compound	theory	remark	Ea for exchange with a surface atom [eV]
one adsorbed Ta atom on a (111)-oriented Au substrate compressed by 3% along both in-plane directions	r²SCAN+rVV10	not checked against measurements; the adatom is only metastable, as it can enter the surface; the adatom is metastable, as it's lower once it enters or rearranges the surface; functionals disagree on its spin	0.094